DFT results

rhombohedral BaSrF4 (space group R-3m) by vdW-DF3-opt2 → ΔH_f -4.07 eV atom⁻¹
monoclinic AsTe (space group P21/m) by vdW-DF-cx → ΔH_f 0.02 eV atom⁻¹
orthorhombic SmTaO4 (space group Cmc21) by r2SCAN+rVV10 → ΔH_f -3.52 eV atom⁻¹
hexagonal Eu2IF3 (space group P63/mmc) by r2SCAN+rVV10 → ΔH_f -3.58 eV atom⁻¹
orthorhombic ZnFeCrO4 (space group Imma) by DFT (r2SCAN) → ΔH_f -1.96 eV atom⁻¹
NaCuSnTe2 (space group P4/nmm) by r2SCAN+rVV10 → ΔH_f -0.43 eV atom⁻¹
hexagonal Mn4CuGe3O (space group P6322) by DFT (r2SCAN) → ΔH_f -0.42 eV atom⁻¹
orthorhombic GdPdZnGa3 (space group Cmcm) by r2SCAN+rVV10 → ΔH_f -0.60 eV atom⁻¹
orthorhombic PrOs4Si2 (space group Cmmm) by DFT-PBE → ΔH_f -0.45 eV atom⁻¹
tetragonal YF3 (space group I-4) by DFT (r2SCAN) → ΔH_f -4.39 eV atom⁻¹ [measured: YF3 (orthorhombic, Pnma): formation enthalpy = -410.7 kcal/mol, or -4.452 eV/atom (298 K)]
YPt4Al4 (space group P4/nmm) by DFT (r2SCAN) → ΔH_f -1.14 eV atom⁻¹
rhombohedral Ra2LaBiO6 (space group R-3) by DFT (r2SCAN) → ΔH_f -2.55 eV atom⁻¹